WC gives Ga3AuSr (I4mm, #107) a mean density of states in a window of roughly ±0.2 eV centred on E_F of 0.346 states/eV per atom. DFT (PBEsol) gives InZr2S4 (P2/m, #10) a mean density of states in a window of roughly ±0.2 eV centred on E_F of 0.328 states/eV per atom, a Voigt–Reuss–Hill shear modulus of 21.31 GPa, an E_VRH of 53.98 GPa, a polycrystalline Poisson's ratio ν (Hill average) of 0.266, a longitudinal wave speed c_L in a polycrystal of 4.016 km s⁻¹ and a transverse acoustic velocity v_T in polycrystalline form of 2.266 km s⁻¹. AM05+SOC predicts that ZnRh3Sr2 (R-3m, #166) has a mean density of states in a window of roughly ±0.2 eV centred on E_F of 0.894 states/eV per atom. rSCAN predicts that Ga3Cd (P4/mmm, #123) has a mean density of states in a window of roughly ±0.2 eV centred on E_F of 0.339 states/eV per atom and an average v_F of 14.17 10⁵ m/s. HISS predicts that Sn4Ag (I4/mmm, #139) (remark: doubtful) has a mean density of states in a window of roughly ±0.2 eV centred on E_F of 0.351 states/eV per atom. DFT (r2SCAN) gives Zn2CaP (Cm, #8) (cell parameters taken from CaAu2P) a mean density of states in a window of roughly ±0.2 eV centred on E_F of 0.362 states/eV per atom, an average v_F of 5.509 10⁵ m/s, a Drude ħω_p (rms average over x, y and z) of 3.896 eV and an orientationally averaged ρλ figure of merit of 19.95 10⁻¹⁶ Ω m². DFT (r2SCAN) gives VGe (Cm) (at 3 GPa) a mean density of states in a window of roughly ±0.2 eV centred on E_F of 0.598 states/eV per atom. r2SCAN+SOC predicts that Rh2WMg (P4/mmm, #123) has a mean density of states in a window of roughly ±0.2 eV centred on E_F of 0.586 states/eV per atom and an average v_F of 5.418 10⁵ m/s. DFT (r2SCAN) predicts that ordered YScSe1.5S0.5 (Pm, #6) ((001) in-plane biaxial strain of -3%, no out-of-plane cell relaxation) has a mean density of states in a window of roughly ±0.2 eV centred on E_F of 0.233 states/eV per atom, an energy difference ΔE with respect to the unstrained lattice of 25.34 meV/atom and an average in-plane normal stress (+ tensile, − compressive) of -6.675 GPa. DFT (PBEsol) gives Ti4GeC2S (P-6m2, #187) a mean density of states in a window of roughly ±0.2 eV centred on E_F of 0.372 states/eV per atom, a Voigt–Reuss–Hill shear modulus of 129.8 GPa, an E_VRH of 313.2 GPa, an elastic tensor component C11 of 329.3 GPa, an elastic tensor component C12 of 92.46 GPa and an elastic tensor component C13 of 104.6 GPa. MS0 gives ordered Hf0.25Ti0.75N (Pmm2, #25) a mean density of states in a window of roughly ±0.2 eV centred on E_F of 0.330 states/eV per atom. HSE12s gives InNbTa (I4mm, #107) a mean density of states in a window of roughly ±0.2 eV centred on E_F of 0.557 states/eV per atom and an average v_F of 4.827 10⁵ m/s. MS1 predicts that AgAu (I4_1/amd, #141) has a mean density of states in a window of roughly ±0.2 eV centred on E_F of 0.274 states/eV per atom and an average v_F of 11.86 10⁵ m/s. hybrid DFT (HSE06) predicts that ScSb (P6_3/mmc, #194) has a mean density of states in a window of roughly ±0.2 eV centred on E_F of 0.055 states/eV per atom. SCAN+rVV10 predicts that HfMoS3Te (P3m1) (at 4 GPa) has a mean density of states in a window of roughly ±0.2 eV centred on E_F of 0.655 states/eV per atom. optB88-vdW gives W2HfSi2C5 (R3m, #160) (remark: doubtful: the average over energy may be far from the value at the Fermi level itself, and can even change the other way) a mean density of states in a window of roughly ±0.2 eV centred on E_F of 0.335 states/eV per atom.